Calculated properties

When the (0001) facet of alpha-Al2O3 (R-3c) (thickness t = 6.6 Å) is calculated with PBE, the ionization potential is 6.9 eV.
We ran HSE06 on the (001) facet of TiGe2O6 (C2) (thickness t = 17.6 Å) and found that its ionization potential is 9.4 eV.